Calculated properties

At the HSE06 level, a (10-10) film of BaCa3Pd (about 14 Å thick (on the ordered crystal's own axes)) shows a mean density of states in a window of roughly ±0.2 eV centred on EF of 0.749 states/eV per atom. At the BEEF-vdW level, ZrTi2In5 (#139) shows a mean density of states in a window of roughly ±0.4 eV centred on EF of 0.601 states/eV per atom. According to r2SCAN, CoNi3B4 (#8) has a formation enthalpy of -0.26 eV/atom. According to PBEsol, Y3PtIn3Sn2 (P-62m) has a stiffness matrix element C33 of 133.8 GPa, a stiffness matrix element C44 of 49.57 GPa, a Poisson's ratio (Voigt–Reuss–Hill average) of 0.312, a longitudinal sound velocity vl (polycrystalline) of 3.774 km s⁻¹, a speed of sound (shear waves, polycrystal) of 1.973 km s⁻¹ and a Debye temperature from elastic constants of 229.0 K. At the PBEsol level, a (0 0 1)-oriented TiNbSi4 surface (#12) (t_film = 7.2 Å) shows a mean density of states in a window of roughly ±0.2 eV centred on EF of 0.495 states/eV per atom. According to PBEsol, the point defect Au(V) in B2 VRu (substituted fraction x = 1/16) has a mean density of states in a window of roughly ±0.4 eV centred on EF of 1.260 states/eV per atom. At the PBEsol level, the neutral point defect V(Ge) in scheelite-type UGeO4 (24-site supercell) shows a total magnetic moment per cell of 3.999 Bohr magnetons and a highest spin moment of any atom of 1.128 Bohr magnetons. At the HSE06 level, La3YSb4 (#65) shows a mean density of states in a window of roughly ±0.4 eV centred on EF of 0.088 states/eV per atom. According to HSE06+D3(BJ), Ta2WVS8 (#187) (remark: doubtful) has a mean density of states in a window of roughly ±0.4 eV centred on EF of 0.154 states/eV per atom. According to HSE06, Nb2Ni (#140) has a calculated band-gap energy of 0.00 eV. At the r2SCAN level, a thin (0001)-oriented layer of Nb4W3 (approximately 13 Å thick, {111} in cubic notation) shows an E_vac − EF of 4.16 eV. According to PBEsol, the neutral point defect V(Sr) (site 1 of 2) in Sr3Fe2SnO9 (#147) (relative to the pure elements, supercell of 45 atoms) has an E_f of 7.53 eV.